With BLYP, we obtain for neutral interstitial Se in ZrYPSe [R3m] (28 atoms per supercell, pure elements as reference) (remark: doubtful: it includes the strain energy of another functional's geometry) a formation energy of 3.67 eV.
With HSE, we obtain for the neutral H interstitial in Ti$_{3}$NbHfC$_{5}$ [R3m] (40 atoms per supercell, pure elements as reference) (remark: doubtful: it includes the strain energy of another functional's geometry) a formation energy of 0.87 eV.
Calculations on a neutral Zr vacancy defect (site 4 of 4) in TiZr$_{4}$Hf$_{2}$N$_{7}$ [Cm] (42 atoms per supercell, pure elements as reference) with BEEF-vdW (remark: doubtful: it includes the strain energy of another functional's geometry) yield a formation energy of 2.32 eV.
Calculations on neutral antisite W on the Ti sublattice in Ti$_{2}$WTa$_{3}$C$_{6}$ [P$\bar{1}$] (24 atoms per supercell, pure elements as reference) with r²SCAN yield a formation energy of 2.53 eV.
With GGA-PBEsol, we obtain for a neutral Gd vacancy defect in PdGdKO$_{3}$ [C2/m] (36 atoms per supercell, pure elements as reference) a formation energy of 9.72 eV.
With PET-MAD-S 1.6 (machine-learned potential), we obtain for the neutral H interstitial in Sn$_{3}$AlIr$_{4}$La$_{2}$ [P$\bar{4}$m2] (30 atoms per supercell, pure elements as reference) a formation energy of -0.31 eV.
Calculations on a neutral Mo vacancy (site 1 of 4) in WMo7 [P4/mmm] (32-atom cell, W-rich) with r2SCAN+SOC (remark: doubtful) yield a formation energy of 3.09 eV.
With GGA-PBEsol, we obtain for a neutral Ru vacancy defect in RuNb$_{2}$Si$_{2}$ [C2/m] (30 atoms per supercell, pure elements as reference) a formation energy of 3.23 eV.